DFT results

1. Al₃MgGe₃ (R3̄, rhombohedral): DFT-r2SCAN mean ε2 over 800–2500 nm (interband only, no Drude term) 12
2. Tc₂LaSi₂B (P4/mmm, tetragonal): DFT-r2SCAN mean ε2 over 800–2500 nm (interband only, no Drude term) 33
3. Al₂ZnPd₂ (P4/mbm, tetragonal): DFT-r2SCAN mean ε2 over 800–2500 nm (interband only, no Drude term) 26
4. Au₄Cu₂Pd₃ (C2/m, monoclinic): DFT-r2SCAN mean ε2 over 800–2500 nm (interband only, no Drude term) 32
5. MAX-phase GaTi₂N: DFT-r2SCAN mean ε2 over 800–2500 nm (interband only, no Drude term) 29
6. CoAlSi (P21/m): DFT-r2SCAN mean ε2 over 800–2500 nm (interband only, no Drude term) 22
7. Al₃Ru₂MnTi₃ (P6̄2m, hexagonal): DFT-r2SCAN mean ε2 over 800–2500 nm (interband only, no Drude term) 29
8. ScPd2In2 (P-3m1): DFT-r2SCAN mean ε2 over 800–2500 nm (interband only, no Drude term) 13
9. AlMoV₂ (P4/mmm, tetragonal): DFT-r2SCAN mean ε2 over 800–2500 nm (interband only, no Drude term) 39
10. ZnRh₃Ti₄ (P4/mmm, tetragonal): DFT-r2SCAN mean ε2 over 800–2500 nm (interband only, no Drude term) 39
11. Rh2ZnGa (P4/mmm): DFT-r2SCAN mean ε2 over 800–2500 nm (interband only, no Drude term) 14
12. Sn₂AuLi₂ (I4₁/amd, tetragonal): DFT-r2SCAN mean ε2 over 800–2500 nm (interband only, no Drude term) 23